short-circuited Ni(001)/Hf0.5Zr0.5O2(001)/Ni(001) capacitor with the film in the ferroelectric Pca2_1 phase, 8 cation layers, ordered alloy, fcc Ni strained to match the film, abrupt interfaces, single domain, polarization referenced to cubic fluorite, layers numbered along the polarization direction | r2SCAN+rVV10 (remark: not checked against measurements) | DOS(E_F) of cation plane 1: 0.037 per eV per cation | DOS(E_F) of cation plane 2: 0.0021 per eV per cation | DOS(E_F) of cation plane 3: 0.00013 per eV per cation | DOS(E_F) of cation plane 4: 1.3e-05 per eV per cation | DOS(E_F) of cation plane 5: 2.8e-05 per eV per cation | DOS(E_F) of cation plane 6: 0.00037 per eV per cation
slab of hexagonal wurtzite Ga0.67Sc0.33N(0001) in contact on both sides with the (0001) surface of short-circuited titanium electrodes, 8 cation planes thick, ordered alloy with zigzag chains of the rarer cation, hcp Ti strained to fit the film, single domain, planes counted from the interface that the polarization points away from | r2SCAN+rVV10 (remark: not checked against measurements; an electrode reconstructed; an interface reacted) | DOS(E_F) of cation plane 1: 0.16 per eV per cation | DOS(E_F) of cation plane 2: 0.013 per eV per cation | DOS(E_F) of cation plane 3: 0.0013 per eV per cation | DOS(E_F) of cation plane 4: 0.00034 per eV per cation | DOS(E_F) of cation plane 5: 0.0012 per eV per cation | DOS(E_F) of cation plane 6: 0.010 per eV per cation
MFM capacitor at V = 0 (film: Pca21 Hf0.5Zr0.5O2 (001), both electrodes: IrO2 (100) with O termination), 8 cation planes thick, ordered alloy, rutile IrO2 strained to fit the film, abrupt single-domain model, polarization counted from cubic fluorite, polarized from bottom to top, with one O moved from the film's outermost layer into the electrode at the top interface, one per 79 Å², neutral cell, planes counted from the interface that the polarization points away from | r2SCAN+rVV10 (remark: not checked against measurements; an electrode reconstructed; the film became distorted at an interface) | DOS(E_F) of cation plane 1: 0.050 per eV per cation | DOS(E_F) of cation plane 2: 0.0030 per eV per cation | DOS(E_F) of cation plane 3: 0.00037 per eV per cation | DOS(E_F) of cation plane 4: 2.4e-05 per eV per cation | DOS(E_F) of cation plane 5: 1.4e-05 per eV per cation | DOS(E_F) of cation plane 6: 0.00014 per eV per cation
MFM capacitor at V = 0 (film: Pca21 Hf0.5Zr0.5O2 (001), both electrodes: TiN (111) with Ti termination), 8 cation planes thick, ordered alloy, rock-salt TiN strained to fit the film, abrupt single-domain model, polarization counted from cubic fluorite, with 1/2 F added for each outermost cation at its top interface, polarized toward the top interface, planes counted from the interface that the polarization points away from | r2SCAN+rVV10 (remark: not checked against measurements) | DOS(E_F) of cation plane 1: 0.22 per eV per cation | DOS(E_F) of cation plane 2: 0.012 per eV per cation | DOS(E_F) of cation plane 3: 0.0016 per eV per cation | DOS(E_F) of cation plane 4: 0.00017 per eV per cation | DOS(E_F) of cation plane 5: 0.00028 per eV per cation | DOS(E_F) of cation plane 6: 0.0034 per eV per cation
short-circuited Ru(0001)/Hf0.5Zr0.5O2(111)/Ru(0001) capacitor with a polar Pca2_1 film, 6 cation planes thick, ordered alloy, hcp Ru strained to fit the film, abrupt single-domain model, polarization counted from cubic fluorite, with 1/4 O removed for each outermost cation at its top interface, polarized toward the top interface, planes counted from the interface that the polarization points away from | r2SCAN+rVV10 (remark: not checked against measurements) | DOS(E_F) of cation plane 1: 0.099 per eV per cation | DOS(E_F) of cation plane 2: 0.0057 per eV per cation | DOS(E_F) of cation plane 3: 0.00030 per eV per cation | DOS(E_F) of cation plane 4: 0.00040 per eV per cation | DOS(E_F) of cation plane 5: 0.0084 per eV per cation | DOS(E_F) of cation plane 6: 0.17 per eV per cation
shorted MFM capacitor with a Pca21 Hf0.5Zr0.5O2(001) ferroelectric layer and SrVO3(001) electrodes (VO2 termination), 8 cation planes thick, ordered alloy, cubic perovskite SrVO3 strained to fit the film, abrupt single-domain model, polarization counted from cubic fluorite, planes counted from the interface that the polarization points away from | r2SCAN+rVV10 (remark: not checked against measurements; the electrode is strained by up to 6.8%; an electrode reconstructed) | DOS(E_F) of cation plane 1: 0.042 per eV per cation | DOS(E_F) of cation plane 2: 0.0021 per eV per cation | DOS(E_F) of cation plane 3: 0.00011 per eV per cation | DOS(E_F) of cation plane 4: 1.1e-05 per eV per cation | DOS(E_F) of cation plane 5: 2.2e-05 per eV per cation | DOS(E_F) of cation plane 6: 0.00026 per eV per cation
short-circuited Ta(110)/wurtzite Al0.67Sc0.33N(0001)/Ta(110) capacitor, 8 cation planes thick, ordered alloy with zigzag chains of the rarer cation, bcc Ta strained to fit the film, single domain, planes counted from the interface that the polarization points away from | r2SCAN+rVV10 (remark: not checked against measurements; the electrode is strained by up to 5.2%; an interface reacted) | DOS(E_F) of cation plane 1: 0.098 per eV per cation | DOS(E_F) of cation plane 2: 0.0085 per eV per cation | DOS(E_F) of cation plane 3: 0.0012 per eV per cation | DOS(E_F) of cation plane 4: 0.00020 per eV per cation | DOS(E_F) of cation plane 5: 0.00037 per eV per cation | DOS(E_F) of cation plane 6: 0.0020 per eV per cation
short-circuited W(110)/Hf0.5Zr0.5O2(001)/W(110) capacitor with a polar Pca2_1 film, 8 cation planes thick, ordered alloy, bcc W strained to fit the film, abrupt single-domain model, polarization counted from cubic fluorite, with Al in place of all the outermost cations and 1/2 O removed for each outermost cation at its top interface, polarized toward the top interface, planes counted from the interface that the polarization points away from | r2SCAN+rVV10 (remark: not checked against measurements) | DOS(E_F) of cation plane 1: 0.10 per eV per cation | DOS(E_F) of cation plane 2: 0.0062 per eV per cation | DOS(E_F) of cation plane 3: 0.00033 per eV per cation | DOS(E_F) of cation plane 4: 3e-05 per eV per cation | DOS(E_F) of cation plane 5: 8.1e-05 per eV per cation | DOS(E_F) of cation plane 6: 0.0011 per eV per cation
short-circuited Mo(110)/Hf0.5Zr0.5O2(001)/Mo(110) capacitor with a polar Pca2_1 film, 8 cation planes thick, ordered alloy, bcc Mo strained to fit the film, abrupt single-domain model, polarization counted from cubic fluorite, polarized from bottom to top, with one O vacancy between cation planes 6 and 7 from the bottom, on a site that is fourfold in the bulk, one per 79 Å², neutral cell, planes counted from the interface that the polarization points away from | r2SCAN+rVV10 (remark: not checked against measurements) | DOS(E_F) of cation plane 1: 0.098 per eV per cation | DOS(E_F) of cation plane 2: 0.0059 per eV per cation | DOS(E_F) of cation plane 3: 0.00033 per eV per cation | DOS(E_F) of cation plane 4: 3e-05 per eV per cation | DOS(E_F) of cation plane 5: 6.2e-05 per eV per cation | DOS(E_F) of cation plane 6: 0.00089 per eV per cation
MFM capacitor at 0 V (ferroelectric: tetragonal P4mm PbTiO3 (001), both electrodes: Pt (001)), 17 cation planes thick, ending in TiO2, at -3% biaxial strain, fcc Pt strained to fit the film, abrupt single-domain model, planes counted from the interface that the polarization points away from | r2SCAN+rVV10 (remark: not checked against measurements) | DOS(E_F) of cation plane 1: 0.031 per eV per cation | DOS(E_F) of cation plane 2: 0.0021 per eV per cation | DOS(E_F) of cation plane 3: 0.00033 per eV per cation | DOS(E_F) of cation plane 4: 3.3e-05 per eV per cation | DOS(E_F) of cation plane 5: 7.4e-06 per eV per cation | DOS(E_F) of cation plane 6: 1.4e-06 per eV per cation
short-circuited SrRuO3/PbZr0.5Ti0.5O3/SrRuO3 (001) capacitor with a tetragonal P4mm film and SrO-terminated electrodes, 17 cation planes thick, ending in (Zr,Ti)O2, ordered alloy, cubic perovskite SrRuO3 strained to fit the film, abrupt single-domain model, planes counted from the interface that the polarization points away from | r2SCAN+rVV10 (remark: not checked against measurements) | DOS(E_F) of cation plane 1: 0.014 per eV per cation | DOS(E_F) of cation plane 2: 0.0017 per eV per cation | DOS(E_F) of cation plane 3: 0.00021 per eV per cation | DOS(E_F) of cation plane 4: 4.5e-05 per eV per cation | DOS(E_F) of cation plane 5: 5.7e-06 per eV per cation | DOS(E_F) of cation plane 6: 2e-06 per eV per cation
TaC/Al0.75Sc0.25N/TaC stack in short circuit ((0001)-oriented wurtzite film, C-terminated (111) electrodes), abrupt-interface single-domain slab with 8 cation planes, minority cations forming ordered zigzag chains, film lattice imposed in plane on NaCl-structure TaC, polarization directed toward higher plane numbers | r2SCAN+rVV10 (remark: not checked against measurements) | DOS(E_F) of cation plane 1: 0.030 per eV per cation | DOS(E_F) of cation plane 2: 0.0013 per eV per cation | DOS(E_F) of cation plane 3: 7.5e-05 per eV per cation | DOS(E_F) of cation plane 4: 1.3e-05 per eV per cation | DOS(E_F) of cation plane 5: 1.9e-05 per eV per cation | DOS(E_F) of cation plane 6: 0.00013 per eV per cation
MFM capacitor of tetragonal (P4mm) BaTiO3 (001) with its Ru-terminated RuAl(001) top and bottom electrodes shorted, t_FE = 17 cation layers, TiO2-terminated, RuAl (CsCl type) strained to the FE lattice, sharp interfaces, single domain, layer index starting at the interface at the tail of P | r2SCAN+rVV10 (remark: not checked against measurements; the electrode is strained by up to 5.9%) | DOS(E_F) of cation plane 1: 0.22 per eV per cation | DOS(E_F) of cation plane 2: 0.010 per eV per cation | DOS(E_F) of cation plane 3: 0.010 per eV per cation | DOS(E_F) of cation plane 4: 0.00019 per eV per cation | DOS(E_F) of cation plane 5: 0.00073 per eV per cation | DOS(E_F) of cation plane 6: 1e-05 per eV per cation
wurtzite-type AlN(0001) layer contacted on both sides by grounded VN(001) electrodes, 8-cation-layer film, NaCl-type VN coherently strained to it, single domain, atomically abrupt interfaces, polarization pointing from layer 1 to the last layer | r2SCAN+rVV10 (remark: not checked against measurements; the electrode is strained by up to 7.3%; an electrode reconstructed) | DOS(E_F) of cation plane 1: 0.017 per eV per cation | DOS(E_F) of cation plane 2: 0.0012 per eV per cation | DOS(E_F) of cation plane 3: 0.00013 per eV per cation | DOS(E_F) of cation plane 4: 1.6e-05 per eV per cation | DOS(E_F) of cation plane 5: 2.5e-05 per eV per cation | DOS(E_F) of cation plane 6: 0.00026 per eV per cation
short-circuited Al(111)/wurtzite Al0.67Sc0.33N(0001)/Al(111) capacitor, 8 cation planes thick, ordered alloy with zigzag chains of the rarer cation, fcc Al strained to fit the film, abrupt single-domain model, with 1/3 N added for each outermost cation at its top interface, polarized toward the top interface, planes counted from the interface that the polarization points away from | r2SCAN+rVV10 (remark: not checked against measurements; an electrode reconstructed) | DOS(E_F) of cation plane 1: 0.022 per eV per cation | DOS(E_F) of cation plane 2: 0.0031 per eV per cation | DOS(E_F) of cation plane 3: 0.00047 per eV per cation | DOS(E_F) of cation plane 4: 0.00012 per eV per cation | DOS(E_F) of cation plane 5: 0.00011 per eV per cation | DOS(E_F) of cation plane 6: 0.00076 per eV per cation
IrAl/Al0.67Sc0.33N/IrAl stack in short circuit ((0001)-oriented wurtzite film, Al-terminated (001) electrodes), 8 cation planes thick, ordered alloy with zigzag chains of the rarer cation, CsCl-type IrAl strained to fit the film, abrupt single-domain model, planes counted from the interface that the polarization points away from | r2SCAN+rVV10 (remark: not checked against measurements; the electrode is strained by up to 5.7%) | DOS(E_F) of cation plane 1: 0.075 per eV per cation | DOS(E_F) of cation plane 2: 0.0038 per eV per cation | DOS(E_F) of cation plane 3: 0.0012 per eV per cation | DOS(E_F) of cation plane 4: 0.00016 per eV per cation | DOS(E_F) of cation plane 5: 0.00012 per eV per cation | DOS(E_F) of cation plane 6: 0.00066 per eV per cation
TiC/GaN/TiC stack in short circuit ((0001)-oriented wurtzite film, Ti-terminated (111) electrodes), 8-cation-layer film, NaCl-type TiC coherently strained to it, single domain, atomically abrupt interfaces, polarization pointing from layer 1 to the last layer | r2SCAN+rVV10 (remark: not checked against measurements) | DOS(E_F) of cation plane 1: 0.010 per eV per cation | DOS(E_F) of cation plane 2: 0.00066 per eV per cation | DOS(E_F) of cation plane 3: 0.00012 per eV per cation | DOS(E_F) of cation plane 4: 2.7e-05 per eV per cation | DOS(E_F) of cation plane 5: 0.00013 per eV per cation | DOS(E_F) of cation plane 6: 0.00087 per eV per cation
short-circuited SrRuO3/BaTiO3/SrRuO3 (001) capacitor with a tetragonal P4mm film and RuO2-terminated electrodes, thickness 17 cation planes, terminated by BaO, in-plane biaxial strain -1%, SrRuO3 in the cubic perovskite structure strained to match the ferroelectric, abrupt junctions, single-domain state, plane 1 at the interface that P points away from | r2SCAN+rVV10 (remark: not checked against measurements) | DOS(E_F) of cation plane 1: 0.022 per eV per cation | DOS(E_F) of cation plane 2: 0.015 per eV per cation | DOS(E_F) of cation plane 3: 0.00071 per eV per cation | DOS(E_F) of cation plane 4: 0.00040 per eV per cation | DOS(E_F) of cation plane 5: 1e-05 per eV per cation | DOS(E_F) of cation plane 6: 1.6e-05 per eV per cation
a shorted capacitor of wurtzite AlN (0001) between Co-ended CoSi2(001) electrodes, 8 cation planes thick, fluorite-type CoSi2 strained to fit the film, abrupt single-domain model, planes counted from the interface that the polarization points away from | r2SCAN+rVV10 (remark: not checked against measurements; an electrode reconstructed) | DOS(E_F) of cation plane 1: 0.0044 per eV per cation | DOS(E_F) of cation plane 2: 0.00044 per eV per cation | DOS(E_F) of cation plane 3: 6e-05 per eV per cation | DOS(E_F) of cation plane 4: 1e-05 per eV per cation | DOS(E_F) of cation plane 5: 3.1e-05 per eV per cation | DOS(E_F) of cation plane 6: 0.00029 per eV per cation
short-circuited Pt(111)/wurtzite AlN(0001)/Pt(111) capacitor, 8 cation monolayers numbered in the direction of the polarization, single-domain state, abrupt contacts to face-centred cubic Pt strained onto the film | r2SCAN+rVV10 (remark: not checked against measurements; an electrode reconstructed) | DOS(E_F) of cation plane 1: 0.0067 per eV per cation | DOS(E_F) of cation plane 2: 0.0013 per eV per cation | DOS(E_F) of cation plane 3: 0.00014 per eV per cation | DOS(E_F) of cation plane 4: 3e-05 per eV per cation | DOS(E_F) of cation plane 5: 8.9e-05 per eV per cation | DOS(E_F) of cation plane 6: 0.00051 per eV per cation
slab of hexagonal wurtzite AlN(0001) in contact on both sides with the (0001) surface of short-circuited zirconium electrodes, 8 cation planes thick, hcp Zr strained to fit the film, single domain, planes counted from the interface that the polarization points away from | r2SCAN+rVV10 (remark: not checked against measurements; an electrode reconstructed; an interface reacted) | DOS(E_F) of cation plane 1: 0.057 per eV per cation | DOS(E_F) of cation plane 2: 0.0036 per eV per cation | DOS(E_F) of cation plane 3: 0.00025 per eV per cation | DOS(E_F) of cation plane 4: 2.9e-05 per eV per cation | DOS(E_F) of cation plane 5: 9.6e-05 per eV per cation | DOS(E_F) of cation plane 6: 0.00061 per eV per cation
short-circuited Pd(111)/wurtzite ZnO(0001)/Pd(111) capacitor, 8 cation monolayers numbered in the direction of the polarization, single-domain state, abrupt contacts to face-centred cubic Pd strained onto the film | r2SCAN+rVV10 (remark: not checked against measurements) | DOS(E_F) of cation plane 1: 0.051 per eV per cation | DOS(E_F) of cation plane 2: 0.0049 per eV per cation | DOS(E_F) of cation plane 3: 0.00068 per eV per cation | DOS(E_F) of cation plane 4: 0.00023 per eV per cation | DOS(E_F) of cation plane 5: 0.00053 per eV per cation | DOS(E_F) of cation plane 6: 0.0025 per eV per cation
short-circuited Rh(111)/Hf0.5Zr0.5O2(111)/Rh(111) capacitor with the film in the ferroelectric Pca2_1 phase, 8 cation layers, ordered alloy, fcc Rh strained to match the film, abrupt interfaces, single domain, polarization referenced to cubic fluorite, layers numbered along the polarization direction | r2SCAN+rVV10 (remark: not checked against measurements) | DOS(E_F) of cation plane 1: 0.050 per eV per cation | DOS(E_F) of cation plane 2: 0.0030 per eV per cation | DOS(E_F) of cation plane 3: 0.00013 per eV per cation | DOS(E_F) of cation plane 4: 8.8e-06 per eV per cation | DOS(E_F) of cation plane 5: 1e-05 per eV per cation | DOS(E_F) of cation plane 6: 0.00020 per eV per cation
MFM capacitor at 0 V (ferroelectric: tetragonal P4mm BaTiO3 (001), both electrodes: V (001)), 16 cation planes thick, ending in TiO2 below and BaO above, bcc V strained to fit the film, abrupt single-domain model, polarized away from the top interface, reached by spontaneous reversal from the opposite polarity, planes counted from the interface that the polarization points away from | r2SCAN+rVV10 (remark: not checked against measurements; the electrode is strained by up to 5.9%) | DOS(E_F) of cation plane 1: 0.031 per eV per cation | DOS(E_F) of cation plane 2: 0.57 per eV per cation | DOS(E_F) of cation plane 3: 0.0062 per eV per cation | DOS(E_F) of cation plane 4: 0.48 per eV per cation | DOS(E_F) of cation plane 5: 0.0049 per eV per cation | DOS(E_F) of cation plane 6: 0.33 per eV per cation